Calculations on the reaction Mo(CO)6 → Mo(CO)5* + CO* at a full inhibitor layer of hexafluoroacetylacetone (enol) (bound by Hhfac → C5HO2F6* + ½ H2; 2.8 per nm²), less one molecule per cell, on TiN(100) (clean surface) (1.78 nm² supercell) with r2SCAN+rVV10 (remark: its electronic state is in doubt) yield a length of the reacting Mo–C bond in the transition-state structure of 2.70 angstrom and a length of the reacting C–Ti bond in the transition-state structure of 2.88 angstrom.
Calculations on bis(ethylcyclopentadienyl)ruthenium adsorbed on a full inhibitor layer of (diethylamino)trimethylsilane (bound by SiMe3(NEt2) → SiC7H18N* + ½ H2; 1.9 per nm²), less one molecule per cell, on clean Ru(0001) surface (1.57 nm² supercell) with r2SCAN+rVV10 (remark: the inhibitors move aside, over an unknown barrier) yield a shortest Ru_mol···Ru_surf contact of 2.50 angstrom, a d(C_ads–Ru_surf), shortest of 2.15 angstrom, a Ru height of the precursor above the pristine layer's top heavy atom of -2.5 angstrom and a net Bader charge of the adsorbed molecule of -0.48 e.
Calculations on the reaction Hf(NMe2)4 → Hf(NMe2)3* + NMe2* (Hf(NMe2)4 = tetrakis(dimethylamido)hafnium) at a full inhibitor layer of 3-hexyne (bound by hexyne → C6H9* + ½ H2; 3.2 per nm²), less one molecule per cell, on distorted bare cubic TaN(100) surface (1.54 nm² supercell) with optB88-vdW//r2SCAN+rVV10 (remark: not checked against measurements; its electronic state is in doubt; the ideal slab's distortion is peculiar to this cell) yield an energy change of reaction from isolated reactants to adsorbed products of -0.21 eV.
Calculations on (1-ethyl-1,4-cyclohexadiene)(ethylbenzene)ruthenium adsorbed on bare C54-TiSi2(001) slab (1.57 nm² supercell) with r2SCAN+rVV10 (remark: not checked against measurements; the adsorbed molecule has a nearly broken bond; the slab has a lower form) yield an energy of molecular adsorption, with negative values meaning bound of -3.48 eV.
Calculations on the reaction AlMe2(OiPr) → AlMe(OiPr)* + Me* (AlMe2(OiPr) = isopropoxodimethylaluminium) at a full inhibitor layer of butanethiol (bound by BuSH → C4H9S* + ½ H2; 6.1 per nm²), less one molecule per cell, on clean W(110) surface (1.48 nm² supercell) with rev-vdW-DF2//r2SCAN+rVV10 (remark: not checked against measurements; from a constrained structure, not a true saddle; the inhibitors move aside, over an unknown barrier; the reference layer relaxed to a lower form; the top may be a constrained point on the way into the layer) yield an E_TS − E(separated reactants) of 0.38 eV and a ΔE_TS, inhibited minus uninhibited surface, each at its best site of 2.94 eV.
Calculations on (1-ethyl-1,4-cyclohexadiene)(ethylbenzene)ruthenium adsorbed on clean Co(0001) surface (1.47 nm² supercell) with r2SCAN+rVV10 (remark: the adsorbed molecule has a nearly broken bond) yield a μ_cell(after adsorption) − μ_cell(before adsorption), positive for the positive end outward of 1.16 e Å, a work function change upon adsorption of -1.42 eV, a ΔE_ZPE of adsorption of -0.18 eV and a harmonic ΔS of adsorption at 250 °C and 1 bar of -201 J/(mol K).
Calculations on H2 adsorbed on methylated amorphous SiO2 (a model of SiOCH), with 2.8 Si-CH3 and 1.4 OH per nm², carrying the product of O-H* + CoCp2 → O-Co(C5H5)* + CpH (1.45 nm² supercell) with r2SCAN+rVV10 (remark: not checked against measurements; one patch of a glass that a learned potential made; the precursor's own reaction is doubtful; the slab may have a lower form) yield an energy of molecular adsorption, with negative values meaning bound of -0.33 eV.
Calculations on the reaction OH* + BuSH → SBu* + H2O (BuSH = butanethiol) on a-HfO2 with an OH site density of 6.7 sites/nm² (cell footprint 1.19 nm², gas pressure set to 10 Pa) with transition-state theory on HSE06-D3(BJ)//r2SCAN+rVV10 (remark: r2SCAN+rVV10 missed its lab check on sticking probabilities; one patch of a glass that a learned potential made) yield a log10 of the net rate per site in s⁻¹ at 150 °C, ignoring competing reactions of 4.4, a log10 of the net rate per site in s⁻¹ at 250 °C, ignoring competing reactions of 4.2, a log10 of the net rate per site in s⁻¹ at 350 °C, ignoring competing reactions of 3.7 and a log10 of the net rate per site in s⁻¹ at 450 °C, ignoring competing reactions of 3.2.
Calculations on H2 adsorbed on amorphous WO3 with 4.1 OH per nm² (a model of tungsten's native oxide), carrying the product of O-H* + Mo(NMe2)4 → O-Mo(NMe2)3* + HNMe2 (1.46 nm² supercell) with r2SCAN+rVV10 (remark: not checked against measurements; one patch of a glass that a learned potential made; the precursor's own reaction is doubtful) yield an energy of molecular adsorption, with negative values meaning bound of -0.09 eV.
With r2SCAN+rVV10, we obtain for MoO2Cl2 adsorbed on a full inhibitor layer of CF3C2H4SH (bound by CF3C2H4SH → C3H4SF3* + ½ H2; 5.9 per nm²) on clean Mo(110) surface (1.54 nm² supercell) (remark: it binds more strongly between the inhibitors) a minimum O(molecule)–F(inhibitor) distance of 2.91 angstrom, a Mo height of the precursor above the pristine layer's top heavy atom of 2.4 angstrom and a net Bader charge of the adsorbed molecule of 0.01 e.
With r2SCAN+rVV10, we obtain for the reaction Mo(PhEt)2 → C16H19Mo* + H* (by C-H scission; Mo(PhEt)2 = bis(ethylbenzene)molybdenum) on a-MoO3 with 4.1 OH/nm² (Mo native oxide model) (1.46 nm² supercell) (remark: this method missed its lab check on barriers; a higher saddle may lie on the way; a lower path may exist; one patch of a glass that a learned potential made) an activation barrier from the adsorbed state of 2.42 eV and an E_TS − E(separated reactants) of -0.30 eV.
Calculations on the reaction MoO2Cl2 → MoOCl2* + O* on Cu(100) with 0.5 ML Cl in fourfold hollows, c(2×2) (1.01 nm² supercell) with RPBE//r2SCAN+rVV10 (remark: not checked against measurements) yield an energy change of reaction from isolated reactants to adsorbed products of 2.87 eV.
With transition-state theory on HSE06-D3(BJ)//r2SCAN+rVV10, we obtain for the reaction [C9H21NO3Si]H* + Hf(NMe2)4 → [C9H21NO3Si]Hf(NMe2)3* + HNMe2 (Hf(NMe2)4 = tetrakis(dimethylamido)hafnium) at a full inhibitor layer of (3-aminopropyl)triethoxysilane (bound by APTES → SiC9H22NO3* + H*; 1.7 per nm²), less one molecule per cell, on a-Si3N4 slab terminated by NH2 (4.3 nm⁻²) and NH (4.3 nm⁻²) (cell footprint 1.16 nm², gas pressure set to 10 Pa) (remark: not checked against measurements; its edge-sharing tetrahedra may be unusually reactive; one patch of a glass that a learned potential made; the slab has a lower form; with estimated vibrations) a log10 of the surface reaction rate constant relative to the adsorbed state, k in s⁻¹, T = 250 °C of -2.4.
With transition-state theory on HSE06-D3(BJ)//r2SCAN+rVV10, we obtain for the reaction O-H* + HfCp2Me2 → O-Hf(C5H5)2Me* + CH4 (HfCp2Me2 = bis(cyclopentadienyl)dimethylhafnium) on Co native oxide surface model: wurtzite CoO(0001), 5.7 OH/nm², all bridging (cell footprint 1.40 nm², gas pressure set to 10 Pa) (remark: not checked against measurements) an Arrhenius-form activation energy for release of the gaseous product from the surface at 250 °C of 0.30 eV and a common logarithm of k_des in s⁻¹ for the volatile product at 250 °C of 11.4.
Calculations on the reaction [C4H9S]* + MoCl5 → Cl* + [C4H9S]MoCl4 at a full inhibitor layer of butanethiol (bound by BuSH + OH* → C4H9S* + H2O; 5.8 per nm²) on hydroxylated (0001) face of hexagonal La2O3 at an areal OH density of 10.0 nm⁻² (1.20 nm² supercell) with HSE06-D3(BJ)//r2SCAN+rVV10 (remark: not checked against measurements; a higher saddle may lie on the way; an unconfirmed saddle; the slab has a lower form; the surface has many forms, and lower ones may exist) yield an E_TS − E(separated reactants) of 1.90 eV.
With r2SCAN+rVV10, we obtain for Mo(CO)6 adsorbed on a full inhibitor layer of octylphosphonic acid (bound by OctPO3H2 → OctPO3H2*; 4.5 per nm²) on a-Al2O3 with an OH site density of 7.2 sites/nm² (1.11 nm² supercell) (remark: not checked against measurements; one patch of a glass that a learned potential made; the reference layer relaxed to a lower form; the slab has a lower form) an energy of molecular adsorption, with negative values meaning bound of -0.52 eV.
Calculations on the reaction Ru(dmpd)2 → C14H21Ru* + H* (by C-H scission; Ru(dmpd)2 = bis(2,4-dimethylpentadienyl)ruthenium) on bare Pt(111) (1.07 nm² cell, gas at 10 Pa) with transition-state theory on r2SCAN+rVV10 (remark: this method missed its lab check on sticking probabilities; a higher saddle may lie on the way; assumes that the H is carried off; its electronic state is in doubt; the adsorbed molecule has a nearly broken bond) yield a log10 of the net rate per site in s⁻¹ at 150 °C, ignoring competing reactions of 0.4, a log10 of the net rate per site in s⁻¹ at 250 °C, ignoring competing reactions of 3.0, a log10 of the net rate per site in s⁻¹ at 350 °C, ignoring competing reactions of 4.0 and a log10 of the net rate per site in s⁻¹ at 450 °C, ignoring competing reactions of 4.1.
Calculations on the reaction O-H* + HfCl4 → O-HfCl3* + HCl at a full inhibitor layer of (dimethylamino)trimethylsilane (bound by SiMe3(NMe2) + H* → SiC3H9* + C2H7N; 3.3 per nm²), less one molecule per cell, on Si0.5Ge0.5(100) with Si–Ge dimers each carrying OH on the Si and H on the Ge, the OH alternating sides along the row (cell footprint 1.22 nm², gas pressure set to 10 Pa) with transition-state theory on rev-vdW-DF2//r2SCAN+rVV10 (remark: not checked against measurements; one random arrangement of the alloy; with estimated vibrations) yield a log10 of the net rate per site in s⁻¹ at 150 °C, ignoring competing reactions of 1.2, a log10 of the net rate per site in s⁻¹ at 250 °C, ignoring competing reactions of 0.8 and a log10 of the net rate per site in s⁻¹ at 350 °C, ignoring competing reactions of 0.5.
Calculations on the reaction O-H* + Ru(EtCp)2 → O-Ru(EtCp)* + EtCpH (Ru(EtCp)2 = bis(ethylcyclopentadienyl)ruthenium) on disordered RuO2 layer on Ru(0001), with 3.8 OH per nm² (a model of ruthenium's native oxide) (1.57 nm² cell) with r2SCAN+rVV10 (remark: this method missed its lab check on barriers; a lower path may exist; one patch of a glass that a learned potential made) yield an activation barrier from the adsorbed state of 1.57 eV and an E_TS − E(separated reactants) of 0.28 eV.